DFT results

- MgHgS₂ (space group R3̄m, No. 166): MGGAC direction-averaged hole mass mh (harmonic mean) 1.083 m₀
- Ga₄BAs₅ (space group I4̄, No. 82): PBEsol direction-averaged hole mass mh (harmonic mean) 0.126 m₀, G_VRH 52.28 GPa, E_VRH 128.6 GPa, elastic stiffness constant C11 138.3 GPa, elastic stiffness constant C12 43.84 GPa
- yttrium indium oxide (YInO₃) (space group Cm, No. 8): r2SCAN (remark: doubtful) direction-averaged hole mass mh (harmonic mean) 3.668 m₀
- Cd₄Hg₂Se₄TeS (space group Cm, No. 8): EV93 direction-averaged hole mass mh (harmonic mean) 0.191 m₀
- Sr₂SCl₂ (space group P3̄m1, No. 164): LDA direction-averaged hole mass mh (harmonic mean) 1.165 m₀
- YGaSi₂O₇ (space group C2, No. 5): r2SCAN (remark: doubtful) direction-averaged hole mass mh (harmonic mean) 1.909 m₀
- HgZn₂Se₃ (space group C2, No. 5): r2SCAN direction-averaged hole mass mh (harmonic mean) 0.465 m₀
- Na₂Ni₃Se₄ (space group Fmmm, No. 69): HSE06 direction-averaged hole mass mh (harmonic mean) 0.725 m₀
- Al₃As₂Sb (space group I4̄m2, No. 119): LDA direction-averaged hole mass mh (harmonic mean) 0.200 m₀
- Li₂AgBiBr₆ (space group R3, No. 146): PBEsol+D3(BJ) direction-averaged hole mass mh (harmonic mean) 1.506 m₀
- Li₂LuBiTe₄ (space group P2/m, No. 10): PBEsol direction-averaged hole mass mh (harmonic mean) 0.260 m₀, G_VRH 21.59 GPa, E_VRH 53.78 GPa, Poisson's ratio (Voigt–Reuss–Hill average) 0.245, longitudinal wave velocity of the polycrystalline aggregate 3.064 km s⁻¹
- LiScAuTl (space group F4̄3m, No. 216): r2SCAN (remark: doubtful: the gap is so narrow that the bands may be inverted) direction-averaged hole mass mh (harmonic mean) 0.325 m₀
- BAl₄As₅ (space group I4̄, No. 82): AM05 direction-averaged hole mass mh (harmonic mean) 0.232 m₀
- B₄P₂AsSb (space group Pmm2, No. 25): GLLB-SC direction-averaged hole mass mh (harmonic mean) 0.271 m₀
- CaTiSnO₅ (space group C2/c, No. 15): r²SCAN+D3(BJ)-ATM direction-averaged hole mass mh (harmonic mean) 1.904 m₀
- HfSnPtS₆ (space group P312, No. 149): BEEF-vdW (remark: doubtful) direction-averaged hole mass mh (harmonic mean) 1.471 m₀
- Rb2Sn2PSb (space group P3m1): PBEsol direction-averaged hole mass mh (harmonic mean) 0.248 m₀, G_VRH 15.30 GPa, E_VRH 38.38 GPa, elastic stiffness constant C11 48.74 GPa, elastic stiffness constant C12 17.77 GPa
- Ba₄SnGeSeS₇ (space group P1, No. 1): PBEsol direction-averaged hole mass mh (harmonic mean) 0.502 m₀, G_VRH 14.03 GPa, E_VRH 36.25 GPa, frequency of the highest optical mode at Γ in the computed cell 381.6 cm-1, ΔH_mix relative to Ba₄Sn₂SeS₇ (P1) and Ba₄Ge₂SeS₇ (P1) 7.137 meV per atom, Poisson's ratio (Voigt–Reuss–Hill average) 0.292
- half-Heusler HfPtGe (space group F4̄3m, No. 216): rev-vdW-DF2 direction-averaged hole mass mh (harmonic mean) 0.299 m₀
- MgHgZn2Se4 (space group P-4m2): TASK direction-averaged hole mass mh (harmonic mean) 0.425 m₀
- Cs2InScS4 (space group P-3m1): r2SCAN (remark: doubtful) direction-averaged hole mass mh (harmonic mean) 0.724 m₀
- Sr₂CdAsSb (space group Cmc2₁, No. 36): optB88-vdW direction-averaged hole mass mh (harmonic mean) 0.228 m₀
- Be2Cd2ZnHgS6 (space group Cm): PBEsol direction-averaged hole mass mh (harmonic mean) 0.402 m₀, G_VRH 24.34 GPa, E_VRH 65.33 GPa, frequency of the highest optical mode at Γ in the computed cell 598.6 cm-1, ΔH_mix relative to BeCdHgS₃ (P3m1) and BeCdZnS₃ (P3m1) -0.267 meV per atom, Poisson's ratio (Voigt–Reuss–Hill average) 0.342
- ZrTiPdPtSi₂ (space group I2₁2₁2₁, No. 24): PBEsol direction-averaged hole mass mh (harmonic mean) 0.690 m₀, G_VRH 66.22 GPa, E_VRH 175.0 GPa, frequency of the highest optical mode at Γ in the computed cell 345.4 cm-1, ΔH_mix relative to ZrTiPt₂Si₂ (P4̄m2) and ZrTiPd₂Si₂ (P4̄m2) 0.417 meV per atom, Poisson's ratio (Voigt–Reuss–Hill average) 0.321